wurtzite InSb, +2.25% shear strain between [0001] and [11-20] by r2SCAN meta-GGA -> lowest zone-center optical phonon frequency (negative if imaginary) 31.64 cm⁻¹
monoclinic BaCaMg4As4 (P2/m, monoclinic) by DFT (PBEsol) -> lowest zone-center optical phonon frequency (negative if imaginary) 84.65 cm⁻¹
Co3Ni2Si10 (Immm) by MACE-MPA-0 (machine-learned potential) -> lowest zone-center optical phonon frequency (negative if imaginary) 85.92 cm⁻¹
orthorhombic Ti3NbSi8 (Amm2, orthorhombic) by SevenNet-0 (machine-learned potential) -> lowest zone-center optical phonon frequency (negative if imaginary) 96.35 cm⁻¹
BiSbTe3 (C2) by SevenNet-l3i5 (machine-learned potential) (remark: doubtful: it relaxed to a cell whose proportions differ from the given one's by over 8%) -> lowest zone-center optical phonon frequency (negative if imaginary) 26.54 cm⁻¹
monoclinic GaSc2AlN4 (P2/m, monoclinic) by PET-OMAD-S (machine-learned potential) -> lowest zone-center optical phonon frequency (negative if imaginary) 150.7 cm⁻¹
tetragonal CdHgS2 (P-4m2, tetragonal) by CHGNet 0.3.0+D3(BJ) (machine-learned potential) -> lowest zone-center optical phonon frequency (negative if imaginary) 33.43 cm⁻¹
tetragonal RuPd (P4/mmm, tetragonal) by SevenNet-l3i5 (machine-learned potential) -> lowest zone-center optical phonon frequency (negative if imaginary) 121.4 cm⁻¹
rhombohedral InAlSe3 (R-3c, rhombohedral) by MACE-MPA-0 (machine-learned potential) -> lowest zone-center optical phonon frequency (negative if imaginary) -75.03 cm⁻¹
LuGa3 (Pm-3m), +1.5% uniaxial strain along [111] by DFT (PBE) -> lowest zone-center optical phonon frequency (negative if imaginary) 88.20 cm⁻¹
monoclinic GeSiS2Se2 (C2, monoclinic), +0.5% uniaxial strain along [001] by DFT-LDA -> lowest zone-center optical phonon frequency (negative if imaginary) 58.06 cm⁻¹, orientationally averaged electronic relative permittivity εr,∞ 7.143, directionally averaged long-wavelength refractive index 2.673
rhombohedral LaY4N5 (R-3m, rhombohedral), +2% biaxial strain in the (0001) plane by DFT (PBE) -> lowest zone-center optical phonon frequency (negative if imaginary) -34.61 cm⁻¹
rhombohedral Sb2S3 (R-3m, rhombohedral), +2.4% biaxial strain in the (0001) plane, other dimensions held by PET-OMat-S+D3(BJ) (machine-learned potential) -> lowest zone-center optical phonon frequency (negative if imaginary) 49.12 cm⁻¹
trigonal InAlBN3 (P3m1, trigonal) by r2SCAN meta-GGA -> lowest zone-center optical phonon frequency (negative if imaginary) 102.2 cm⁻¹, orientationally averaged electronic relative permittivity εr,∞ 5.655
orthorhombic KAg2Cl3 (Immm, orthorhombic), on the lattice of KNa2Cl3 by SevenNet-l3i5 (machine-learned potential) -> lowest zone-center optical phonon frequency (negative if imaginary) -89.95 cm⁻¹
monoclinic C2Si3O10 (C2, monoclinic) by MACE-MPA-0 (machine-learned potential) -> lowest zone-center optical phonon frequency (negative if imaginary) 61.30 cm⁻¹
cubic LaSi2 (P4132, cubic) by DFT (PBEsol) -> lowest zone-center optical phonon frequency (negative if imaginary) 57.57 cm⁻¹
orthorhombic RhCo (Cmmm, orthorhombic) by PET-OMat-S (machine-learned potential) -> lowest zone-center optical phonon frequency (negative if imaginary) -161.0 cm⁻¹
cubic CrSi2 (Fm-3m, cubic) by DFT (PBEsol) -> lowest zone-center optical phonon frequency (negative if imaginary) 251.9 cm⁻¹
zinc-blende SiGe, -2% uniaxial strain along [111] by GFN1-xTB (tight binding) -> lowest zone-center optical phonon frequency (negative if imaginary) 334.4 cm⁻¹
anti-K2NiF4-type Sr4Sb2O, on the lattice of Sr4Bi2O by DFT (PBEsol) -> lowest zone-center optical phonon frequency (negative if imaginary) -62.45 cm⁻¹
L10 CoPt (P4/mmm) by DFT (PBEsol) -> lowest zone-center optical phonon frequency (negative if imaginary) 162.2 cm⁻¹
cubic BaZrO3 (Pm-3m, cubic), -1.2% uniaxial strain along [111] by rigid-ion Morse (force field) -> lowest zone-center optical phonon frequency (negative if imaginary) 133.2 cm⁻¹
monoclinic Cs2O6IBr (Cm, monoclinic), -3% biaxial strain in the (001) plane by DFT (PBEsol) -> lowest zone-center optical phonon frequency (negative if imaginary) 52.90 cm⁻¹, orientationally averaged electronic relative permittivity εr,∞ 3.499, directionally averaged long-wavelength refractive index 1.870